## Sc₂MgAu₄Sn in No. 166
r2SCAN meta-GGA results
density of states at the Fermi level with spin-orbit coupling: 0.49 per eV per atom

## MgIr in No. 12
r2SCAN meta-GGA results
per-atom electron population of the occupied Ir(5d) states: 8.4
occupied Ir 5d band center relative to the Fermi level: -2.79 eV

## L21 Ni₂ZrSn
r2SCAN meta-GGA results
real permittivity ε′ at 633 nm: 10
ε″(633 nm): 14

## NbMnNi14 in P4/mmm
r2SCAN meta-GGA results
ħω_p: 3.23 eV
root-mean-square Fermi velocity: 2.01 ×10⁵ m/s
ρλ: 13.1 ×10⁻¹⁶ Ω m²
plasma frequency along the direction where it is lowest: 2.50 eV
highest plasma frequency ωp in any direction: 3.55 eV
best-axis ρλ: 11.6 ×10⁻¹⁶ Ω m²

## CeNpSe₂S in No. 63
r2SCAN+rVV10 results
closest Np–S contact distance: 2.74 angstrom
closest Ce–S contact distance: 2.82 angstrom
closest Np–Se contact distance: 2.92 angstrom

## HfV₂Se₆ in No. 12
r2SCAN+rVV10 results
elastic stiffness constant C11: 41.5 GPa
elastic stiffness constant C12: 18.5 GPa
elastic stiffness constant C13: 36.6 GPa
elastic stiffness constant C22: 120 GPa
elastic stiffness constant C23: 19.7 GPa
elastic stiffness constant C33: 58.8 GPa

## Cs₂KYCl₆ in No. 14
r2SCAN+rVV10 results
magnitude of CQ(K): 0.265 MHz
highest ν_NQR(K): 0.146 MHz
principal EFG component Vzz at the Y site: 0.30 ×10²¹ V/m²
yttrium electric field gradient (EFG) asymmetry parameter: 0.79

## Be4WO7 in F-43m
HSE06 hybrid DFT results
calculated bandgap: 4.06 eV

## Ca₂Ag₂Ga in No. 71
r2SCAN meta-GGA results
closest Ag–Ga contact distance: 2.70 angstrom
closest Ca–Ag contact distance: 3.13 angstrom

## TiVBr₆ in No. 162
r2SCAN+U+rVV10 results
principal EFG component Vzz at the Ti site: -2.20 ×10²¹ V/m²
titanium electric field gradient (EFG) asymmetry parameter: 0.00
magnitude of CQ(Ti): 13.1 MHz
highest ν_NQR(Ti): 2.81 MHz
principal EFG component Vzz at the V site: 0.92 ×10²¹ V/m²
vanadium electric field gradient (EFG) asymmetry parameter: 0.00

## Sr₂Ni₃CuSb₄ in No. 115
r2SCAN meta-GGA results
bulk modulus K: 80 GPa

## NiS6F2 in C2/m
r2SCAN+rVV10 results
hole mass 23° off the ab-plane normal: 1.3 mₑ
effective mass of holes in the [101̄] direction: 2.3 mₑ
hole eff. mass (b direction): 3.1 mₑ

## Cu₂Ge in No. 129
r2SCAN meta-GGA results
ħω_p: 8.10 eV
root-mean-square Fermi velocity: 10.0 ×10⁵ m/s
ρλ: 7.77 ×10⁻¹⁶ Ω m²
plasma frequency along the direction where it is lowest: 7.15 eV
highest plasma frequency ωp in any direction: 8.53 eV
best-axis ρλ: 7.05 ×10⁻¹⁶ Ω m²

## CsRb₂TaPo₄ in No. 121
r2SCAN+rVV10 results
per-atom electron population of the occupied Po(6p) states: 4.7
Po 6p-band center vs. VBM (occupied states): -1.37 eV

## Ca₂Mg₁₂Al₇ in No. 147
r2SCAN meta-GGA results
atomic volume: 21.6 Å³/atom

## Y5Pd2As in I4/mcm
r2SCAN meta-GGA results
per-atom electron population of the occupied Y(4d) states: 2.0
occupied Y 4d band center relative to the Fermi level: -1.90 eV
per-atom electron population of the occupied Pd(4d) states: 9.2
occupied Pd 4d band center relative to the Fermi level: -3.67 eV
per-atom electron population of the occupied As(4s) states: 1.6
occupied As 4s band center relative to the Fermi level: -11.16 eV